HfRhNiCu (space group Pmmm), -1.6% biaxial strain in the (001) plane by PET-OMat-S (machine-learned potential) (remark: without LO-TO splitting) => highest phonon wavenumber at q = 0 (without LO–TO splitting) 232 cm^-1
Sc₂TeSeH₂ (space group P6̄m2) by PBEsol (remark: without LO-TO splitting) => highest phonon wavenumber at q = 0 (without LO–TO splitting) 994 cm^-1
Mo2TiTe6 (space group C2/m) by r2SCAN+rVV10 (remark: without LO-TO splitting) => highest phonon wavenumber at q = 0 (without LO–TO splitting) 275 cm^-1
CdPb₂SnTe₄ (space group P2/m) by PET-MAD-S 1.6 (machine-learned potential) (remark: without LO-TO splitting) => highest phonon wavenumber at q = 0 (without LO–TO splitting) 111 cm^-1
ZrTi₂SSe₅ (space group P3m1), lattice parameters set to ZrSn₂SSe₅ values by r2SCAN+rVV10 (remark: without LO-TO splitting) => highest phonon wavenumber at q = 0 (without LO–TO splitting) 308 cm^-1
SnGe₃Si₆ (space group I4̄m2), under uniaxial strain of -3% in the [110] direction, other dimensions fixed by r2SCAN (remark: without LO-TO splitting) => highest phonon wavenumber at q = 0 (without LO–TO splitting) 491 cm^-1
YPt₂Cu (space group P4/mmm), lattice parameters set to YPt₂Pd values by HSE06 (remark: without LO-TO splitting) => highest phonon wavenumber at q = 0 (without LO–TO splitting) 200 cm^-1
CsRbWF₆ (space group P3m1) by r2SCAN (remark: without LO-TO splitting) => highest phonon wavenumber at q = 0 (without LO–TO splitting) 602 cm^-1